First-principles data

r2SCAN predicts that Sn on Ga's site with added H near the interface of amorphous HfO2 on amorphous InGaZnO4 (1.2 Å into the amorphous InGaZnO4 from interface 1) (remark: one site in one model; includes a wider rearrangement of the stack; an unsure charge correction; not checked against measurements) has a binding energy with respect to atomic H (positive = exothermic binding), q = +1 → +1 of 1.36 eV, a binding energy of H relative to a free H atom (positive if bound), Fermi level at the VBM of amorphous InGaZnO4 of 4.71 eV, a dissociation energy for release of a free H atom, E_F at midgap of a-InGaZnO4 of 3.95 eV and a dissociation energy for release of a free H atom, E_F = E_CBM of a-InGaZnO4 of 3.20 eV.
r2SCAN gives Sn_Ga-H complex near the a-Al2O3/a-InGaZnO4 interface (a-InGaZnO4 side of interface 2, d = 2.5 Å) (remark: one site in one model; includes a wider rearrangement of the stack; not checked against measurements) a binding energy with respect to atomic H (positive = exothermic binding), q = +1 → +1 of 1.46 eV.